First-principles data

[rev-vdW-DF2] Ti(HBr)(NH2)Br3 adsorbed on N/Ti-terminated TiN(100) (remark: a bond is so stretched that an adsorbate may be little more than its pieces; some starts fell apart, so it may be short-lived): titanium–nitrogen bond length in the adsorbate = 2.07 angstrom, nitrogen–hydrogen bond length in the adsorbate = 1.02 angstrom